DFT results

## carbon (C) (Fd3̄m, no. 227), (Mg_C + Al_C) complex, charge 0, spin 1/2, about Cs symmetry, nucleus: Mg with 9 C at 1.82 to 2.09 Å and 1 Al at 2.16 Å, part of the defect, 3.59 Å from the atom with the most spin
hybrid DFT (HSE06) results
remark: the isotropic part lacks core polarization
A_iso(²⁵Mg): 1.51 MHz
b(²⁵Mg) = (A∥ − a)/2: -0.71 MHz

## zinc blende gallium monophosphide (F4̄3m, no. 216), (V_P + Mg_Ga) complex, charge +1, spin 1/2, about C3v symmetry, nucleus: Mg with 3 P at 2.46 Å, part of the defect, 3.95 Å from the atom with the most spin
hybrid DFT (HSE06) results
remark: this charge is never the stable one; the isotropic part lacks core polarization
A_iso(²⁵Mg): -5.07 MHz
b(²⁵Mg) = (A∥ − a)/2: -1.39 MHz

## sapphire (aluminum(III) oxide), (Mg_Al + F_O) complex, charge -1, spin 1/2, about C1 symmetry, nucleus: Mg with 1 F at 1.94 Å and 5 O at 1.95 to 2.16 Å, part of the defect, 3.49 Å from the atom with the most spin
PBEsol on HSE06 geometries results
remark: this charge is never the stable one; the isotropic part lacks core polarization
A_iso(²⁵Mg): -12.7 MHz
b(²⁵Mg) = (A∥ − a)/2: -0.72 MHz

## h-boron nitride, (N_B + Mg_B) complex, at the measured lattice, charge 0, spin 1/2, about C1 symmetry, nucleus: Mg with 4 N at 1.88 to 2.20 Å, part of the defect, 2.83 Å from the atom with the most spin
DD-PBE0 on HSE06 geometries results
remark: the isotropic part lacks core polarization
A_iso(²⁵Mg): -2.44 MHz
b(²⁵Mg) = (A∥ − a)/2: -0.45 MHz

## ferroelectric orthorhombic hafnium(IV) oxide, (Mg_Hf + F_O) complex, charge 0, spin 1/2, on the O site with 3 Hf at a mean 2.10 Å, about C1 symmetry, nucleus: Mg with 6 O at 2.08 to 2.30 Å and 1 F at 2.33 Å, part of the defect, 2.1 Å from the atom with the most spin
hybrid DFT (HSE06) results
remark: this charge is never the stable one; the electron may be partly the host's own; the isotropic part lacks core polarization
A_iso(²⁵Mg): 2.87 MHz
b(²⁵Mg) = (A∥ − a)/2: -0.24 MHz

## MgO (Fm-3m), Ga on Mg's site next to interstitial H, charge +1, spin 1/2, about C4v symmetry, nucleus: Mg with 6 O at 2.04 to 2.20 Å and 1 H at 2.28 Å, 2.28 Å from the atom with the most spin, mean of 4 alike
hybrid DFT (HSE06) results
remark: this charge is never the stable one; the isotropic part lacks core polarization
A_iso(²⁵Mg): 0.53 MHz
b(²⁵Mg) = (A∥ − a)/2: -0.15 MHz

## 4H-carborundum (P6₃mc, no. 186), (Si_C + Mg_Si) complex, 4H polytype, charge -1, spin 1/2, on the quasi-cubic site of C and the quasi-cubic site of Si, about C3v symmetry, nucleus: Mg with 4 C at 2.03 to 2.41 Å and 4 Si at 2.40 to 2.64 Å, part of the defect, 2.4 Å from the atom with the most spin
r²SCAN on HSE06 geometries results
remark: the isotropic part lacks core polarization
A_iso(²⁵Mg): 1.85 MHz
b(²⁵Mg) = (A∥ − a)/2: -2.60 MHz

## wurtzite GaN (P63mc), Fe on Ga's site next to Mg on Ga's site, charge -1, spin 5/2, about Cs symmetry, nucleus: Mg with 4 N at 2.03 to 2.05 Å, part of the defect, 3.16 Å from the atom with the most spin
hybrid DFT (HSE06) results
remark: the isotropic part lacks core polarization
A_iso(²⁵Mg): -0.34 MHz
b(²⁵Mg) = (A∥ − a)/2: -0.16 MHz

## β-trisilicon tetranitride, (Mg_Si + Hf_Si) complex, charge -1, spin 1/2, about Cs symmetry, nucleus: Mg with 4 N at 1.90 to 2.01 Å, part of the defect, 2.01 Å from the atom with the most spin
hybrid DFT (HSE06) results
remark: the isotropic part lacks core polarization
A_iso(²⁵Mg): 2.63 MHz
b(²⁵Mg) = (A∥ − a)/2: -0.20 MHz

## β-Ga2O3 (C2/m), Mg on Ga's site next to Sn on Ga's site, charge +1, spin 1/2, on the Ga site with 6 O at a mean 2.00 Å and the Ga site with 6 O at a mean 2.00 Å, about C1 symmetry, nucleus: Mg with 6 O at 1.98 to 2.12 Å, part of the defect, 2.12 Å from the atom with the most spin
r²SCAN on HSE06 geometries results
remark: the isotropic part lacks core polarization
A_iso(²⁵Mg): 2.08 MHz
b(²⁵Mg) = (A∥ − a)/2: -0.19 MHz

## rutile titanium(IV) oxide, (Mg_Ti + Mg_Ti) complex, charge -1, spin 1/2, about C1 symmetry, nucleus: Mg with 6 O at 1.90 to 2.07 Å, part of the defect, 2.07 Å from the atom with the most spin
PBEsol on HSE06 geometries results
remark: this charge is never the stable one; the isotropic part lacks core polarization
A_iso(²⁵Mg): 1.48 MHz
b(²⁵Mg) = (A∥ − a)/2: -0.22 MHz

## w-aluminium nitride, (Mg_Al + B_Al) complex, charge +1, spin 1, about Cs symmetry, nucleus: Mg with 4 N at 1.99 to 2.35 Å, part of the defect, 2.88 Å from the atom with the most spin
PBEsol on HSE06 geometries results
remark: the isotropic part lacks core polarization
A_iso(²⁵Mg): 1.95 MHz
b(²⁵Mg) = (A∥ − a)/2: -0.51 MHz